Calculations on HfLaPO6 (P312) (using the LaHfSbO6 cell parameters) with GGA-PBEsol yield a second-order elastic constant C13 of 27.91 GPa, a second-order elastic constant C33 of 121.1 GPa, a second-order elastic constant C44 of 28.02 GPa, a VRH Poisson's ratio of 0.284, a polycrystalline longitudinal sound velocity of 4.929 km/s and a polycrystalline shear wave velocity of 2.707 km/s.

With GGA-PBEsol, we obtain for Cr3B4 (Immm) (pressurized to 12 GPa) a calculated band gap of 0.00 eV. In the lab, Cr3B4 (Immm) at ambient pressure shows a band gap of 0 eV (metallic, no gap).

Calculations on AlCuNi (Imma) with GGA-PBEsol yield a formation energy from the elements of -0.10 eV/atom.

Calculations on Ca2HFBr2 (P-4m2) with MS2 yield a hole effective mass (harmonic mean over directions) of 1.519 m0.

Calculations on NiCoFe2Mn (P4mm) with PET-OMat-S (machine-learned potential) yield a lowest q = 0 optical phonon frequency ν_opt (minus sign if imaginary) of 62.85 1/cm.

Calculations on LuKO2 (P63/mmc) with HSE yield a mean atomic volume of 15.5 Å^3/atom.

Calculations on WNiRu3 (Cm) with r²SCAN yield an average DOS within approximately ±0.2 eV of the Fermi level of 0.795 states/eV per atom.

Calculations on Ba2ZnN2 (I4/mmm) with HSE06@PBE yield a calculated band gap of 1.33 eV.

With PBE0, we obtain for SbS2 (C2/m) a calculated band gap of 2.08 eV.

With optB88-vdW, we obtain for Si4CSn2Ge (P1) (remark: doubtful: it includes the strain energy of another functional's geometry) a configurational energy relative to the ordered Cm structure containing 100% unlike pairs of -100.3 meV per atom.

Calculations on Sn4Si9C (Cm) (+1.6% [001] uniaxial strain) with HISS+SOC yield a mean atomic volume of 21.5 Å^3/atom.

With MACE-MPA-0 (machine-learned potential), we obtain for Cd3V (Pm-3m) (-1.5% [110] uniaxial strain, lateral dimensions fixed) (remark: not the ground state) a strain energy of 1.486 meV per atom and a uniaxial tensile stress (negative in compression) of -1.654 GPa.

Calculations on PbGe11Si2 (R3m) with r²SCAN yield a crystallographic density D_x of 5.345 g/cm3, an average nearest-neighbor distance ⟨d_NN⟩ of 2.457 Å, a lattice constant a of 4.045 Å, a c-axis lattice parameter of 69.88 Å and a Pb-site bond length averaged over the 4 nearest neighbours of 2.644 Å.

Calculations on Hf5Cr (Cmmm) with WC (remark: doubtful: it includes the strain energy of another functional's geometry) yield a formation energy from the elements of 0.10 eV/atom.

With GGA-PBEsol, we obtain for Ga4As3P (P-43m) a VRH Poisson's ratio of 0.242, an empirically estimated Vickers hardness of 6.891 GPa, a polycrystalline longitudinal sound velocity of 5.157 km/s, a polycrystalline shear wave velocity of 3.007 km/s and a Debye temperature from elastic constants of 354.5 K.

With HSE, we obtain for TiCo (Pm-3m) (-3.6% uniaxial strain along [111]) an average DOS within approximately ±0.2 eV of the Fermi level of 0.306 states/eV per atom and a spin polarization P close to the Fermi level of 57.02 %.

Calculations on Ru3PuC (Pm-3m) with GGA-PBEsol yield an average DOS within approximately ±0.2 eV of the Fermi level of 2.021 states/eV per atom, a spin polarization P close to the Fermi level of 78.78 % and a largest atomic spin magnetic moment of 4.249 Bohr magnetons.

Calculations on SnSrCs2GeTe4 (Cm) (using the Cs2SrSnGeSe4 cell parameters) with mBEEF yield a calculated band gap of 1.05 eV.

With r²SCAN, we obtain for AgCo3Ru (R3m) (pressurized to 4 GPa) a lattice constant a of 2.617 Å, a c-axis lattice parameter of 32.03 Å, a crystallographic density D_x of 10.12 g/cm3, an average nearest-neighbor distance ⟨d_NN⟩ of 2.501 Å, a minimum first-shell distance around Co of 2.425 Å and a distance from cobalt to the furthest atom in its first coordination sphere of 2.740 Å.

Calculations on CaGeS2 (Fd-3m) with GGA-PBEsol yield a K_0 of 67 GPa.

Calculations on Cr2Sr2O5 (Pmmm) with PET-OMat-S (machine-learned potential) (remark: without LO-TO splitting) yield a maximum zone-center phonon frequency (no LO-TO splitting) of 725 1/cm.

Calculations on Zn4SrGe3 (P4/mmm) with HSE yield a calculated band gap of 0.00 eV.

Calculations on AgInSeTe (R3m) (+1.2% biaxial strain in the (0001) plane) with HSE yield a calculated band gap of 0.00 eV.

Calculations on Pb3Ge5Se2Te6 (Cm) with r²SCAN yield a calculated minimum direct band gap of 0.623 eV.